PET-OMAD-S (machine-learned potential) predicts that PbSnTe$_2$ (P-1) (P-1 order) has an energy relative to the ordered C2/m structure of 0.923 meV per atom.
MS-B86bl predicts that Sb4As2SeS2 (P-1) (P-1 order) (remark: doubtful: it includes the strain energy of another functional's geometry) has an energy relative to the ordered C2/m structure of 1.728 meV per atom.
r2SCAN+rVV10 predicts that W2Rh2CoAl5 (P1) (Cm order) (remark: doubtful: it includes the strain energy of another functional's geometry) has an energy relative to the ordered C2/m structure of 2.736 meV per atom.
HSE06+D3 gives CdClI (P-1) (Cm order with 58% unlike pairs) an energy relative to the ordered C2/m structure of 10.55 meV per atom.